Computed values

At the r²SCAN+rVV10 level, a MgSnBi2(110) slab (space group #122) shows an E_surf of 0.49 J/m^2. According to r2SCAN, an ordered In0.25Al0.75As(110) slab (space group #215) has an E_surf of 0.77 J/m^2. At the r2SCAN level, the (100) surface of LaMoO5 (space group P21/c) shows an E_surf of 0.46 J/m^2. According to r2SCAN, a TiFe7(211) slab (space group #229) has an E_surf of 2.52 J/m^2. At the r²SCAN+rVV10 level, a chalcopyrite zinc germanium diarsenide(211) slab (space group #122) shows an E_surf of 0.91 J/m^2. According to r2SCAN, the (21-31) surface of Gd6WO12 (space group R-3) has an E_surf of 0.95 J/m^2. According to LDA, a Zr2InN MAX phase(10-11) slab has an E_surf of 1.86 J/m^2. At the r2SCAN level, a Ta2Fe7(111) slab (space group #69) shows an E_surf of 2.76 J/m^2.